When a 2D sheet of O$_2$PbSn (uniaxial strain of +1.5% parallel to the shortest primitive vector, no Poisson relaxation) is calculated with revPBE (remark: doubtful), the conduction band minimum below the vacuum level is 3.1 eV.
When a sheet of Sn2SSe3 is calculated with DFT (r2SCAN), the conduction band minimum below the vacuum level is 5.2 eV.
When a 2D sheet of GeS$_2$Sn is calculated with DFT (LDA), the conduction band minimum below the vacuum level is 4.1 eV.
We ran DFT-PBE on a 2D sheet of GeSe$_8$SiSn$_2$ (under an in-plane biaxial strain of +4.8%) and found that its conduction band minimum below the vacuum level is 5.9 eV.
We ran DFT-PBE on a sheet of PtS2 and found that its conduction band minimum below the vacuum level is 4.6 eV.
We ran hybrid DFT (HSE06) on a 2D sheet of Hf$_2$S$_6$Sn and found that its conduction band minimum below the vacuum level is 5.2 eV.
When a 2D sheet of Ge$_2$S$_3$Se$_5$Sn$_2$ (under an in-plane biaxial strain of -1.2%) is calculated with DFT-PBE (remark: doubtful), the conduction band minimum below the vacuum level is 5.3 eV.
When a 2D sheet of SSeZr (under an in-plane biaxial strain of +3%) is calculated with DFT (r2SCAN) (remark: doubtful), the conduction band minimum below the vacuum level is 4.9 eV.
We ran DFT (LDA) on a 2D sheet of S$_3$Sb$_4$SeTe$_2$ (+2.4% in-plane uniaxial strain perpendicular to the shortest lattice vector, other dimensions fixed) (remark: doubtful) and found that its conduction band minimum below the vacuum level is 5.0 eV.
We ran DFT (r2SCAN) on a 2D sheet of molybdenum trioxide (uniaxially strained in-plane by -0.5%, normal to a shortest lattice vector) and found that its conduction band minimum below the vacuum level is 6.8 eV.
We ran HSEsol on a sheet of Sn2ZrTiS8 and found that its conduction band minimum below the vacuum level is 6.2 eV.
When a 2D sheet of zirconium diselenide (uniaxially strained in-plane by +1.5%, normal to a shortest lattice vector) is calculated with DFT (r2SCAN), the conduction band minimum below the vacuum level is 5.2 eV.
We ran DFT-PBE on a sheet of In6TeS2Se3 (remark: doubtful) and found that its conduction band minimum below the vacuum level is 4.4 eV.
We ran DFT-PBEsol on a 2D sheet of tin monoxide and found that its conduction band minimum below the vacuum level is 2.6 eV.
We ran HSE06@PBE on a 2D sheet of tin selenide and found that its conduction band minimum below the vacuum level is 3.3 eV.
When a nanosheet of CdSeMoO₆ (+1.5% equibiaxial in-plane strain) is calculated with DFT (LDA), the conduction band minimum below the vacuum level is 5.6 eV.
When a 2D sheet of GaIn$_3$SSe$_3$ is calculated with hybrid DFT (HSE06), the conduction band minimum below the vacuum level is 4.2 eV.
When a 2D sheet of germanium disulfide (uniaxially strained in-plane by +3%, normal to a shortest lattice vector) is calculated with WC, the conduction band minimum below the vacuum level is 4.5 eV.
When a 2D sheet of chromium silicon telluride is calculated with DFT (LDA), the conduction band minimum below the vacuum level is 4.7 eV.
When a 2D sheet of molybdenum diselenide is calculated with hybrid DFT (HSE06), the conduction band minimum below the vacuum level is 3.8 eV.
When a two-dimensional crystal of Ga₄Te₂SeS (uniaxial ε = +2% along the shortest lattice translation) is calculated with DFT-PBE (remark: doubtful), the conduction band minimum below the vacuum level is 4.1 eV.
When a 2D sheet of BiSSbTe$_2$ is calculated with DFT (LDA) (remark: doubtful), the conduction band minimum below the vacuum level is 4.2 eV.
We ran rSCAN on a 2D slab of AlIn₄GaTe₃Se₃ (remark: doubtful) and found that its conduction band minimum below the vacuum level is 3.9 eV.
When a 2D sheet of Bi$_4$SSe$_3$Te$_2$ is calculated with DFT-PBE, the conduction band minimum below the vacuum level is 4.9 eV.